Computed values

When Ge–Ge bond scission in GeH(GeH3)(OH)-GeH3 (Ge cluster model) by aqueous OH⁻ in the presence of N(CH3)4⁺ (3 further explicit waters, etchant at 1 mol/L, its parts already together, associative path) is calculated with LC-ωPBE-D3(BJ)/SMD//B3LYP-D4 (remark: this method missed its lab check; the vibrations don't confirm a saddle), the G_rel of the second TS (Ge–Ge bond rupture, 25 °C, zero at the isolated reactants) is 74.7 kJ mol⁻¹.
We ran HSE06 ΔSCF on r2SCAN+rVV10 geometries on a Cl atom (bonded to B) of intact adsorbed BCl3 on HfO2 (amorphous, 6.7 surface F per nm²) (coverage 0.84 per nm²) (remark: its lab check passed, but had no case like this; one small patch, and a learned potential made the glass; the surface is metastable, as it has a lower form) and found that its Cl 2p3/2 BE (vs. E_vac of the adsorbate-free surface, one-point calibration to experiment) is 204.56 eV.
When amorphous TiN with one added Sn atom (relaxed from the largest voids, mean over sites) is calculated with r²SCAN (remark: this method missed its lab check; a learned potential made the glass; the glass settled further at some sites; single hops understate the barrier to diffusion), the migration barrier of the lowest-energy single hop, relative to its starting site is 2.43 eV.
We ran r2SCAN on r2SCAN+rVV10 geometries on a surface Si atom (bonded to 4 Ni and Si, and to O of the adsorbate; level with the adsorbate-free surface's top heavy atom) beside intact adsorbed dicobalt hexacarbonyl tert-butylacetylene on bare (010) surface of NiSi (space group Pnma, b < a and b < c) (coverage 0.44 per nm²) (remark: the thin slab distorts; the surface is metastable, as it has a lower form; partly dissociated, with a bond stretched by over 18%; a bond of the surface opens) and found that its ground-state q_Bader(Si) is 1.05 e and its final-state Bader charge of Si, including the core-hole charge is 0.33 e.
We ran r²SCAN on cubic elemental ruthenium (Ru) in Fm-3m, cubic (in tension along [210], other stresses relaxed) (remark: past the first instability in r2SCAN) and found that its lateral strain in the [001] direction at 20% elongation is -8.4 %.
We ran r2SCAN-D4/SMD//B3LYP-D4 on HF-induced Ge-Ge bond breaking in GeH2(GeH3)-GeH3 (a germanium cluster model) in water (1 further explicit water, etchant at 1 mol/L, direct path with no adduct) (remark: this method missed its lab check; the change with temperature is unreliable; ωB97M-V's barriers for Ge and SiGe are far above those from measured etch rates) and found that its log10(k_Eyring/s⁻¹) per bond at 80 °C with 1 mol/L etchant is -16.2.
When H2 adsorbed on Al/Ir-terminated IrAl(110) precovered with 8.8 Cl per nm² (1.02 nm² cell) is calculated with RPBE//rev-vdW-DF2 (remark: the same calculation in rev-vdW-DF2 missed its lab check on clean surfaces), the E_ads (negative if bound) is 0.00 eV.
When a loss peak (mostly the O-H stretch of weakly hydrogen-bonded OH bonded to Si; the lower in wavenumber of 2 such) in the infrared difference spectrum (after less before, reacting groups only, field normal to the surface, 20 cm-1 line width) of the step O-H* + Si(nPr)(OMe)3 → O-Si(nPr)(OMe)2* + MeOH on Q³ α-cristobalite SiO2(101) surface (4.9 SiOH nm⁻²) (1.6 nm² cell) is calculated with r2SCAN+rVV10 (remark: not checked against measurements; the product may have lower forms), the per-cell reduction in infrared intensity IIR, from peak height as a single-line equivalent is 54 km/mol.
When gas-phase ligand exchange between InF3 and SiCl4 to form InClF2 and SiCl3F is calculated with PBE0-D3(BJ)//ωB97X-D3(BJ) (remark: not checked against measurements; part of the path wasn't followed, so the barrier may be higher), the enthalpy barrier at 298 K for the singlet channel relative to the free reactants is -22.0 kJ mol⁻¹.
We ran r²SCAN on platinum at the Σ5 (210)[001] symmetric tilt grain boundary in bcc molybdenum (substituting on the most compressed Mo site, one solute atom per 0.89 nm²) (remark: this method missed its lab check) and found that its solute segregation energy, referenced to a substitutional site in bulk Mo (negative values favour segregation) is -0.91 eV.
When a freestanding GeO2 thin film with (001) surfaces and 6 cation layers derived from the orthorhombic α-PbO2-type structure (Pbcn) (indexed on a 4.3 × 5.3 × 4.8 Å cell, 2×1 cell, with 5 H2O taken up on each face per 46 Å² cell) is calculated with r2SCAN+rVV10 (remark: not checked against measurements), the ⟨dM–O⟩ for surface μ_3-O is 1.89 Å, the mean Bader charge of 3-coordinate oxygen at the surface is -1.30 e, the average M–OH bond length for surface OH coordinated to 1 cation is 1.86 Å, the average q_Bader of surface OH bound to 1 cation is -0.64 e, the mean d(M–OH) for surface OH bonded to 2 cations is 1.90 Å and the mean net Bader charge of OH bridging 2 cations at the surface is -0.64 e.
We ran RPBE on Zr segregated to the coincidence interface between Ru(0001) and Ta-terminated TaN(0001) in the WC structure (one solute atom per 1.01 nm², matched at 16:13 surface cells, rotated by 13.9°, TaN strained by 2.2% and 2.2%) (remark: the same calculation in r2SCAN missed its lab check; an idealized interface, with no sites tried inside the TaN; the conductor would break within itself first) and found that its Rice-Wang ΔW_sep per solute, solute retained on the cleaved TaN surface (< 0 embrittling) is 0.41 eV.
When a Ga atom (neighbours O at 1.82, 1.82, 1.88 and 1.88 Å; nearest metal Ga at 3.03 Å; 3.62 Å from the defect) at an O vacancy holding two H (charge +1; as two H on metals; the missing O was bonded to 2 Ga and 1 Zn; nearest metals Ga at 1.8 Å, Ga at 2.2 Å, Zn at 2.3 Å, Ga at 2.9 Å and Ga at 3.2 Å) in amorphous Ga-Zn oxide (Ga:Zn = 5:1) is calculated with HSE06 on r2SCAN geometries (remark: a learned potential made the glass; the structure isn't a minimum in HSE06; this method's Ga and In couplings were 30 to 70% too small in two measured radicals; the isotropic part lacks core polarization; this form is never the stable one in HSE06), the isotropic component of the ⁶⁹Ga hyperfine coupling tensor is -7.0 MHz, the principal hyperfine parameter Aii(⁶⁹Ga), smallest by absolute value is -6.3 MHz, the principal ⁶⁹Ga HFCC (middle in magnitude) is -6.9 MHz and the largest-magnitude ⁶⁹Ga A-tensor principal component is -7.7 MHz.
When an O atom (bonded to 1 In, 1 Ga and 2 Zn; 2.79 Å from the defect) at interstitial H (charge -1; as H on metal; nearest metals Zn at 1.7 Å, Zn at 2.0 Å, In at 2.4 Å, In at 2.8 Å and Ga at 3.6 Å) in amorphous In-Ga-Zn oxide (In:Ga:Zn = 2:3:1) is calculated with r²SCAN (remark: such values missed their lab check; a learned potential made the glass; usually not the lowest form at this charge; includes a lasting rearrangement of the glass), the ¹⁷O quadrupolar coupling constant C_Q is -2.16 MHz and the quadrupolar asymmetry is 0.64.
When Cu(P(CH3)3) adsorbed on Al-terminated θ-CuAl2(001) precovered with 10.9 Al per nm² (1.83 nm² cell) is calculated with optB88-vdW//rev-vdW-DF2 (remark: the same calculation in rev-vdW-DF2 missed its lab check on clean surfaces; the clean surface's cell may differ in width), the adsorption energy penalty vs. the clean surface (positive = weaker binding) is -0.44 eV.
We ran HSE06 on r2SCAN geometries on an O atom (bonded to 1 In and 2 Ga; to 2 In and 2 Ga without the defect; 2.09 Å from the defect) at interstitial H (charge -1; as a hydroxyl; nearest metals Ga at 2.5 Å, In at 2.6 Å, In at 2.7 Å, Ga at 2.8 Å and In at 3.5 Å) in amorphous InGaO_x (In/Ga = 2/1) (remark: such values missed their lab check; a learned potential made the glass; it may ionize in a larger cell; metals trap two of the electrons, and in HSE06 such forms are almost never as stable as charge +1) and found that its ¹⁷O quadrupolar coupling constant C_Q is -4.37 MHz.